Within DFT-r2SCAN, a substitutional Cr impurity at the Zn site in MgZn$_{7}$Se$_{8}$ [F$\bar{4}$3m, #216] (ordered compound, not a random alloy, Wyckoff site 4b, 4 × Se at d$_{avg}$ = 2.47 Å) is found to have a minimum Cr–Se interatomic distance in charge state -1 of 2.55 Å and a chromium displacement from the lattice site in the -1 charge state of 0.00 Å.